Simulation summary

| Formula | Symmetry | Case | Method | Remark | Result |
|---|---|---|---|---|---|
| HfN3Ti2 (001) | Immm, #71 | t_film = 18.5 Å | PBE | - | density of states within about 0.2 eV of the Fermi energy 0.427 states/eV per atom |
| tantalum nitride | P6_3/mmc, #194 | - | PBEsol | - | density of states within about 0.2 eV of the Fermi energy 0.233 states/eV per atom; avg. Fermi velocity vF 5.420 10⁵ m/s |
| Al2CoPtRu2 | P4mm, #99 | - | r2SCAN | - | density of states within about 0.2 eV of the Fermi energy 0.517 states/eV per atom; degree of spin polarisation around EF -15.85 %; largest single-site spin moment (m_max) 1.807 μ_B |
| GeSiW (010) | Cm, #8 | t_film = 9.2 Å | PBEsol | - | density of states within about 0.2 eV of the Fermi energy 0.572 states/eV per atom |
| cobalt (111) | Fm-3m, #225 | t_film = 8.0 Å | PBE | - | density of states within about 0.2 eV of the Fermi energy 0.743 states/eV per atom; degree of spin polarisation around EF -60.12 %; largest single-site spin moment (m_max) 1.738 μ_B |
| rock salt niobium carbide (001) | - | t_film = 13.4 Å | LDA | - | density of states within about 0.2 eV of the Fermi energy 0.348 states/eV per atom |
| La2PI2 | P-3m1 | sheet, 2 layers | optB88-vdW | - | density of states within about 0.2 eV of the Fermi energy 0.359 states/eV per atom |
| anti-CdI2-type CTa2 (11-20) | - | t_film = 6.2 Å | PBE | - | density of states within about 0.2 eV of the Fermi energy 0.962 states/eV per atom |
| fcc iridium | - | - | vdW-DF-C09 | - | density of states within about 0.2 eV of the Fermi energy 0.911 states/eV per atom; avg. Fermi velocity vF 7.976 10⁵ m/s |
| PtCu3 | P2/m | (100) surface, 12.6 Å film | r2SCAN | - | density of states within about 0.2 eV of the Fermi energy 0.397 states/eV per atom |
| Pt2Mo-type Ni2V (001) | - | t_film = 15.0 Å | WC | - | density of states within about 0.2 eV of the Fermi energy 1.084 states/eV per atom |
| Se4TiZr | P2/m, #10 | two-dimensional (2D) nanosheet, layer count 1 | revPBE | doubtful | density of states within about 0.2 eV of the Fermi energy 0.166 states/eV per atom |